According to r²SCAN, the (1 1 0) surface plane of cubic distrontium silicide (space group Fm-3m) (terminated by a half-occupied layer of Sr<sub>2</sub>Si, with Sr<sub>2</sub>Si beneath, from the bulk band edges) has an IP of 3.0 eV.
According to HSE, the (1 0 0) surface plane of La<sub>3</sub>BiO<sub>3</sub> (space group C2/m) (O-terminated, with La<sub>2</sub>Bi beneath, from the bulk band edges) has an IP of 2.6 eV.
According to r2SCAN+rVV10, the (10-11) surface plane of BaCa<sub>2</sub>P<sub>2</sub> (space group P-3m1) (Ca-terminated, with P beneath, from the bulk band edges) has an IP of 3.5 eV.
According to r2SCAN+rVV10, the (0 1 0) surface plane of InAl<sub>2</sub>Sb<sub>3</sub> (space group Cc) (InAlSb<sub>2</sub>-terminated, with Al<sub>2</sub>Sb<sub>2</sub> beneath, from the bulk band edges) has an IP of 5.0 eV.
At the r2SCAN+rVV10 level, the (110) surface of Cu(BF4)2 (space group C2/m) (ending in F over F and B, from the bulk band edges) shows an IP of 8.9 eV.
At the HSE level, the (0001) surface plane of hexagonal GST-225 (Te-terminated, with Sb beneath, from the bulk band edges) shows an IP of 4.6 eV.
At the r²SCAN level, the (010) surface of Nd2NCl3 (space group Pbcn) (ending in 0.5 Cl (out of NCl) over Nd, Cl, NCl0.5 (out of NCl) and Cl, from the bulk band edges) (remark: 4f levels left out) shows an IP of 6.2 eV.
At the r2SCAN+rVV10 level, the (1 0 3) surface plane of Ag<sub>2</sub>CdSnSe<sub>4</sub> (space group I-42m) (Se-terminated, with Sn beneath, from the bulk band edges) shows an IP of 5.5 eV.
At the r²SCAN level, the (010) surface of Zn3(AsO4)2 (space group P21/c) (ending in half a plane of Zn over O, from the bulk band edges) shows an IP of 7.4 eV.
At the r²SCAN level, the (103) surface of tetragonal LaOCl (space group P4/nmm) (ending in Cl over LaO, from the bulk band edges) shows an IP of 6.4 eV.
At the HSE level, the (1 1 2) surface plane of Cu<sub>4</sub>HfTe<sub>4</sub> (space group I-42m) (Cu-terminated, with 2 Cu, Cu and 3 Te beneath, from the bulk band edges) shows an IP of 5.5 eV.
According to HSE, the (110) surface of Zn2SiO4 (space group I-42d) (ending in O over O and Zn, from the bulk band edges) has an IP of 9.6 eV.
According to r²SCAN, the (1 0 1) surface plane of chalcopyrite zinc germanium arsenide (space group I-42d) (terminated by a half-occupied layer of As, with Zn, As and Ge beneath, from the bulk band edges) has an IP of 4.7 eV.
At the r²SCAN level, the (1 1 0) surface plane of PTO (PbTiO<sub>3</sub>) (space group P2/c) (O-terminated, with PbTi beneath, from the bulk band edges) shows an IP of 6.4 eV. Measurements on PbTiO3 (P4mm) find an ionisation energy of 6.9 eV (valence band maximum relative to vacuum).
At the HSE level, the (100) surface of InGa3Sb4 (space group P-43m) (ending in half a plane of Ga over 2 Sb, from the bulk band edges) shows an IP of 4.6 eV.
At the r2SCAN+rVV10 level, the (1 0 0) surface plane of In<sub>4</sub>(P<sub>2</sub>S<sub>6</sub>)<sub>3</sub> (space group P2<sub>1</sub>/c) (terminated by 9 S, with 3 P beneath, from the bulk band edges) shows an IP of 6.5 eV.
At the HSE level, the (1 0 0) surface plane of topaz (Al<sub>2</sub>SiO<sub>4</sub>F<sub>2</sub>) (terminated by a half-occupied layer of O<sub>2</sub>F<sub>4</sub>, with 2 Al beneath, from the bulk band edges) shows an IP of 11.3 eV.
At the HSE level, the (11-20) surface plane of Sr<sub>3</sub>CaMnO<sub>6</sub> (space group R-3c) (terminated by 2 Sr, with 2 O beneath, from the bulk band edges) shows an IP of 4.5 eV.
According to HSE, the (0 1 0) surface plane of Ho<sub>3</sub>GaS<sub>6</sub> (space group Cmc2<sub>1</sub>) (terminated by 2 S, with S beneath, from the bulk band edges) (remark: 4f levels left out) has an IP of 7.6 eV.
According to HSE, the (0 0 1) surface plane of lithium hydrogen selenite (LiHSeO<sub>3</sub>) (space group P2<sub>1</sub>2<sub>1</sub>2<sub>1</sub>) (O-terminated, with H beneath, from the bulk band edges) has an IP of 7.3 eV.
At the r2SCAN+rVV10 level, the (1 0 0) surface plane of Ag(AsF<sub>6</sub>)<sub>2</sub> (space group P-1) (F-terminated, with 2 F beneath, from the bulk band edges) shows an IP of 10.1 eV.
According to r²SCAN, the (001) surface of Ca4N2S (space group Cmcm) (ending in Ca over N, from the bulk band edges) has an IP of 2.5 eV.
At the HSE level, the (010) surface of BaBiO2I (space group Cmcm) (ending in half a plane of I over Ba and Bi, from the bulk band edges) shows an IP of 7.1 eV.
According to HSE, the (0001) surface plane of Sb<sub>2</sub>SeS<sub>2</sub> (space group R-3m) (S-terminated, with Sb beneath, from the bulk band edges) has an IP of 5.9 eV.